MoWNbTa [P4mm], (110) surface, 11.3 Å film
functional: MACE-MPA-0 (machine-learned potential)
surface energy: 2.75 J/m²

PuRb<sub>2</sub>Cl<sub>6</sub> [P-3m1], (10-10) surface, 18.8 Å film
functional: GGA-PBEsol
mean distance to the nearest neighbour: 2.763 Å
distance between the film's outermost nuclei: 16.72 Å
shortest distance between two atoms: 2.540 Å

AuPd<sub>14</sub>Nb [P4/mmm], neutral Pd vacancy (VPd) (site 2 of 5), 32-atom cell, from the pure elements
functional: HSE06
remark: doubtful: it includes the strain energy of another functional's geometry
formation energy: 1.27 eV

L21 AlNi<sub>2</sub>Ta, (110) surface, 6.3 Å film
functional: r²SCAN+rVV10
calculated band gap: 0.00 eV
experiment: bulk AlNi2Ta (Heusler, Fm-3m): band gap 0 eV (a metal, no gap)

ordered Si<sub>0.5</sub>Sn<sub>0.5</sub> [I2<sub>1</sub>3], (001) surface, 14.3 Å film, hydrogen-capped
functional: LDA
calculated band gap: 0.00 eV

Zn<sub>3</sub>CdS<sub>3</sub>Se [P3m1], neutral Zn on the Cd site (ZnCd) (next to 4 S), 48-atom cell, from the pure elements
functional: r²SCAN
formation energy: -0.49 eV

MnAlSi [I4mm], Bi substituting for Si, 1 in 16
functional: r²SCAN
lattice constant a: 3.032 Å
lattice constant c: 7.962 Å
mean distance from the doped site to its 14 nearest neighbours: 2.777 Å
change in volume per atom: 2.739 %

Ru3Pt2Ni [P3m1]
functional: r²SCAN
bulk modulus: 290 GPa

Pd<sub>5</sub>Se<sub>2</sub> [C2/c], (001) surface, 8.2 Å film
functional: r²SCAN
work function: 4.91 eV

AgNi<sub>3</sub>Co<sub>4</sub> [P-4m2]
functional: GGA-PBEsol
density of states within about 0.4 eV of the Fermi level: 1.134 states/eV per atom
spin polarisation near the Fermi level: -63.23 %
largest spin moment on one atom: 1.720 μB

Pt<sub>6</sub>IrFe [I4/mmm], (100) surface, 5.8 Å film
functional: GGA-PBEsol
density of states within about 0.2 eV of the Fermi level: 1.370 states/eV per atom
spin polarisation near the Fermi level: 11.35 %
largest spin moment on one atom: 3.280 μB

AgCu2Al2 [P4/mbm], neutral Cu vacancy, 40-atom cell, from the pure elements
functional: BLYP
remark: doubtful: it includes the strain energy of another functional's geometry
formation energy: -0.19 eV

BaRh2In5 [Immm]
functional: LDA
calculated band gap: 0.00 eV

Pt<sub>4</sub>TiS<sub>10</sub> [P-3m1], neutral Pt vacancy (VPt) (site 2 of 2), 45-atom cell, from the pure elements
functional: PET-OMat-S+D3(BJ) (machine-learned potential)
formation energy: 4.19 eV

Sn<sub>2</sub>Rh<sub>4</sub>YCa [P-6m2], (11-20) surface, 11.1 Å film
functional: PET-OMat-S (machine-learned potential)
surface energy: 1.11 J/m²

Rb2AgNiF6 [Fm-3m], (110) surface, 11.9 Å film
functional: optB88-vdW
remark: doubtful: it includes the strain energy of another functional's geometry
surface energy: 0.72 J/m²